Within HSE06 on r2SCAN geometries, an In atom (bonded to 4 O; to 6 O without the defect; 2.59 Å from the defect) at an O vacancy (charge 0; the missing O was bonded to 3 In and 2 Zn; nearest metals In at 1.5 Å, Zn at 2.2 Å, Zn at 2.3 Å, In at 2.6 Å and In at 2.6 Å) in amorphous In-Zn-O with In:Zn = 1:5 (remark: such values missed their lab check, which had only other elements; a learned potential made the glass) is found to have a ¹¹⁵In quadrupole coupling C_Q (eQV_zz/h) of 109 MHz.
The reaction OH(surface) + 1/2 F2(g) → F(surface) + 1/2 O2(g) + 1/2 H2(g) on AlN(10-10), with one OH on each top Al and one H on each top N, after replacing 6.5 OH per nm² by F (A = 0.93 nm² per surface cell) was studied in rev-vdW-DF2//r2SCAN+rVV10 (remark: not checked against measurements; the starting surface has a lower form), where its integral reaction energy at this coverage, averaged from zero coverage equals -0.72 eV.
Within PBEsol on r2SCAN+rVV10 geometries, perovskite-type BaTiO3 ((111) film at 0% biaxial strain, space group Cm, pseudocubic axes a ≤ b ≤ c) (remark: not checked against measurements; functionals give different space groups) is found to have a mean Born dynamical charge of barium in the a direction of 2.78 e, a mean Born charge of barium in the b direction of 2.80 e, an average c-axis Born charge of barium of 2.80 e, a mean Born dynamical charge of titanium in the a direction of 6.33 e, a mean Born charge of titanium in the b direction of 6.14 e and an average c-axis Born charge of titanium of 6.15 e.
A nitrogen-on-silicon antisite in β-Si3N4 [#176] (charge 0, spin 1/2, about C1 symmetry, nucleus: Si with 4 N at 1.71 to 1.79 Å, 2.8 Å from the atom with the most spin) was studied in DD-PBE0 on HSE06 geometries, where its Voronoi atomic spin population ρ equals 0.007 electrons.